First-principles data

amorphous Si3N4 with 4.3 NH2 and 4.3 NH per nm², etch step (*N)SiF3 + HF(g) + NH3(g) → *NH + NH3(g) + SiF4(g) (HF breaking the last Si-N back bond, with NH3 as the proton's relay; once the site has reacted with 2 HF), at the Si that starts bonded to F at 1.58, F at 1.58, F at 1.58 and N at 1.67 Å, whose 1.67 Å bond breaks, 1.16 nm² cell / RPBE//r2SCAN+rVV10 (remark: not checked against measurements; one patch of a glass that a learned potential made; one site of one small amorphous model; the surface is metastable, as it has a lower form) / coadsorption energy E_coads of both reactant molecules (negative = bound) -0.44 eV
a-SiO2 surface, OH coverage 4.1 nm⁻², etch step (*O)2Si(OH)2 + HF(g) + H2O(g) → (*O)SiF(OH)2 + *OH + H2O(g) (HF breaking the Si-O back bond, with H2O as the proton's relay), one Si at the site coordinated before the step to O at 1.60, 1.63, 1.64 and 1.64 Å, 1.45 nm² simulation cell / ωB97M-V//r2SCAN+rVV10 with a CCSD(T) cluster correction (remark: not checked against measurements; one patch of a glass that a learned potential made; one site of one small amorphous model; the surface is metastable, as it has a lower form) / coadsorption energy of the two molecules before reaction (negative = bound) -1.23 eV / ΔEr from isolated reactants to desorbed products -0.49 eV / ΔE_rxn (separated reactants → adsorbed products, before desorption) -1.09 eV
hydrogen-terminated germanium (111) with one Ge-H bond per top-layer atom, etch step (*Ge)Si(OH)3 + HF(g) + H2O(g) → *GeH + H2O(g) + SiF(OH)3(g) (HF breaking the last Si-Ge back bond, with H2O as the proton's relay), computational cell spanning 1.25 nm² in the surface plane / RPBE//r2SCAN+rVV10 (remark: not checked against measurements) / coadsorption energy E_coads of both reactant molecules (negative = bound) -0.56 eV / relative energy of the separated products (separated reactants = 0) -1.33 eV / ΔE (separated reactants → adsorbed products) -1.34 eV / product desorption energy (total for both gas molecules) 0.01 eV